Computed values

amorphous In-Zn-O with In:Zn = 2:1, Zn atom (bonded to 4 O; 2.95 Å from the defect) at an O vacancy holding one H (charge -1; as H on metal; the missing O was bonded to 3 In; nearest metals In at 1.9 Å, In at 2.0 Å, In at 2.7 Å, Zn at 3.0 Å and Zn at 3.1 Å) by LAK on r2SCAN geometries (remark: such values missed their lab check; a learned potential made the glass; it may ionize in a larger cell; metals trap two of the electrons, and in HSE06 such forms are almost never as stable as charge +1) -> ⁶⁷Zn quadrupole coupling C_Q (eQV_zz/h) -16.2 MHz
adsorbate-free Cu(110) surface, ordered monolayer of the thiol C6H6S (R-SH → RS* + ½ H2, R = phenyl), 3.72 molecules/nm², 1 per cell by optB88-vdW on rev-vdW-DF2 geometries (remark: this kind of calculation missed its lab check; without the metal adatoms that real thiolates bind; such changes were mostly too negative; noisy by about 0.05 eV; a thicker slab binds a little more weakly) -> ΔΦ -0.58 eV